HSE12 run on Rb3KC4O4 (space group Amm2) (remark: doubtful: it includes the strain energy of another functional's geometry) finished: energy of mixing from KCO and RbCO in the I4/mmm structure = 4.267 meV/atom